{"compound": "Tl₂GeTe₃", "space_group": "P2₁/c", "system": "temperature: 600, bands: hse06, carriers: holes, doping: 19", "method": "phonons at Γ and the response to a field (r²SCAN+rVV10)", "total (electronic + ionic) dielectric constant passed to AMSET": 31.2, "effective polar optical phonon energy [meV]": 10}
{"compound": "Ni₂RhIr₂", "space_group": "Immm", "method": "r²SCAN, from the optical spectrum", "plasma frequency of the conduction electrons [eV]": 5.40}
{"compound": "Mn5Fe4Sb2Se5", "space_group": "I4/mmm", "method": "r2SCAN meta-GGA", "remark": "the magnetic order is undecided", "largest atomic magnetic moment [μ_B]": 4.46, "saturation magnetic polarisation Js [T]": 0.24, "absolute spin polarisation at the Fermi level [%]": 35, "ferromagnetic stabilization energy relative to the lowest competing magnetic order [meV per magnetic atom]": -28}
{"compound": "NaZn₂InTe₄", "space_group": "I4̄2m", "system": "wavelength: 470, thickness: 400, diameter: 20, bias: 0.8, gap: HSE06, bands: semilocal", "method": "HSE06, with r²SCAN's spin-orbit correction", "computed photodiode Eg [eV]": 1.58}
{"compound": "LaHoTi2O5S2", "space_group": "I4mm", "system": "(110) surface", "method": "r2SCAN meta-GGA", "surface energy σ [J/m^2]": 0.95}
{"compound": "3C-germanium carbide", "method": "TASK", "computed energy gap [eV]": 2.25}
{"compound": "ZnIn₂Mo₃N₆", "space_group": "R3m", "method": "r²SCAN+rVV10", "bulk elastic modulus [GPa]": 210}
{"compound": "GeSiBr", "space_group": "P-3m1", "system": "temperature: 300, bands: hse06, carriers: electrons, doping: 19", "method": "strained cells' levels (r²SCAN, without spin-orbit coupling)", "deformation potential constant E1 for electrons [eV]": 6.4}
{"compound": "Li₂CuO₃", "space_group": "C2/m", "method": "r2SCAN meta-GGA", "largest atomic magnetic moment [μ_B]": 0.50, "saturation magnetic polarisation Js [T]": 0.00, "absolute spin polarisation at the Fermi level [%]": 0.00, "ferromagnetic stabilization energy relative to the lowest competing magnetic order [meV per magnetic atom]": -10}
{"compound": "Na₃BiSe₃", "space_group": "R3c", "method": "r²SCAN+rVV10", "density [g/cm³]": 4.93, "energy relative to competing phases [meV per atom]": 21, "E_coh per atom [eV per atom]": 3.01}
{"compound": "TiW₂Tc", "space_group": "Pmma", "method": "r2SCAN meta-GGA", "shear modulus μ [GPa]": 122, "elastic modulus [GPa]": 317}
{"compound": "tetrafluoromethane phase II", "method": "optB86b-vdW", "ΔEf [eV per atom]": -1.93}
{"compound": "Rh₃GaBi₂(101̄3) surface", "space_group": "P6̄2m", "method": "r2SCAN meta-GGA", "surface energy σ [J/m^2]": 0.84}
{"compound": "MgCoCr4O8", "space_group": "F-43m", "method": "harmonic phonons (r²SCAN+U, with PBEsol+U's Born charges)", "lowest q = 0 optical phonon wavenumber at the r2SCAN+U level (negative for an unstable mode) [cm⁻¹]": 198, "highest zone-centre mode frequency from r²SCAN+U, neglecting LO–TO splitting [cm⁻¹]": 685, "minimum phonon frequency over cell-doubling q-points calculated with r2SCAN+U (negative values indicate imaginary modes) [cm⁻¹]": 110, "imaginary soft-mode frequency from r2SCAN with a Hubbard U correction (most negative value, 0 if none) [cm⁻¹]": 0, "maximum phonon frequency (r2SCAN+U) [cm⁻¹]": 703, "mean phonon wavenumber at the r²SCAN+U level [cm⁻¹]": 414}
{"compound": "Zr₈C₃O₂", "space_group": "C2/m", "method": "r2SCAN meta-GGA", "density [g/cm³]": 6.61, "energy relative to competing phases [meV per atom]": 76, "E_coh per atom [eV per atom]": 7.06, "density of states at the Fermi energy [per eV per atom]": 0.50}
{"compound": "Ag₈SF₆", "space_group": "R3̄", "method": "HSE06 with spin-orbit coupling where it matters, averaged at 300 K, over all directions", "direction-averaged hole mass from HSE06 [m_e]": 1.65}